First-principles data

Q: What does r2SCAN+rVV10 give for an N atom (bonded to 2 C and Ti, and to Si of the surface) of intact adsorbed Ti(NMe2)4 on silicon (100) surface in the 2×1 reconstruction with one fluorine atom bonded to each dimer atom (surface coverage 0.85 nm⁻²) (remark: partly dissociated, with a bond stretched by over 18%; at best metastable, as a reacted form is lower)?
A: The shortest N–C bond is 1.47 Å, the largest bonded N–C distance is 1.49 Å, the bonded N–Ti distance is 2.29 Å, the distance from adsorbate N to the bonded surface Si atom is 1.86 Å and the perpendicular height above the outermost heavy atom of the adsorbate-free substrate is 0.2 Å.